When Sc2Ru3Co in R-3m is calculated with r2SCAN, the length of lattice vector a is 5.129 Å and the unit-cell edge length c is 12.28 Å.

We ran EV93 on Cu2ZnBr4 in I-42m and found that its mean electronic dielectric constant ε∞ is 4.029 and its n_avg (long-wavelength limit, mean over directions) is 2.007.

We ran PBEsol on a neutral H vacancy in CaH2O2 in P-3m1 (70-atom cell) and found that its calculated widest gap in the density of states around EF is 3.907 eV and its calculated E_LUMO − E_HOMO is 0.286 eV.

We ran r²SCAN+rVV10 on neutral V(Ni) in MoNi3 in Pm-3n (supercell of 32 atoms, under nickel-rich conditions) and found that its formation energy is 1.48 eV.

When the (10-10) surface of Ti2Si in P-62m (5.9 Å slab) is calculated with r2SCAN, the surface energy σ is 2.52 J/m².

We ran TASK on neutral Sc(i) in Sc5Se8 in C2/m (simulation box of 26 atoms) and found that its DOS near EF (about ±0.4 eV) is 0.260 states/eV per atom.

We ran r²SCAN+rVV10 on LaNiGeN in P4/nmm and found that its calculated bandgap is 0.00 eV.

We ran r2SCAN on a neutral In vacancy in InBPAs in Pmm2 (32-atom cell, from the pure elements) and found that its formation energy is 0.34 eV.

When Ga(Ge) (site 1 of 2) in Hf3Ge3N8 in C2 (1 out of 6) is calculated with DD-RSH-CAM, the calculated widest gap in the density of states around EF is 2.150 eV, the calculated E_LUMO − E_HOMO is 0.773 eV, the total spin magnetic moment of the cell is 1 Bohr magnetons and the largest atomic spin magnetic moment is 0.305 Bohr magnetons.

When As(Se) (site 4 of 4) in Mo3ReSe8 in Imm2 (1 out of 16) is calculated with LDA (remark: doubtful: it includes the strain energy of another functional's geometry), the energy of substitution is 0.11 eV.

We ran PET-OMat-S (machine-learned potential) on neutral Ag(Pd) in Pd3Au3Ag in P63/m (28-atom simulation cell, with respect to the elemental phases) and found that its formation energy is -0.08 eV.

When BaCa2Br6 in P-31m is calculated with r2SCAN, the V/N is 37.0 Å3/atom.